{"formula": "gaseous Cu(OH)(dmap)", "case": "name: (1-dimethylamino-2-propoxo)(hydroxo)copper", "xc": "ωB97M-V//ωB97X-D3(BJ)", "Cu 3d contribution to the orbital occupied by the extra electron in the rearranged anion [%]": 58, "O 2p contribution to the orbital occupied by the extra electron in the rearranged anion [%]": 21, "Cu 4s contribution to the orbital occupied by the extra electron in the rearranged anion [%]": 16, "r_rms of the excess-electron orbital (rearranged anion) [Å]": 1.4}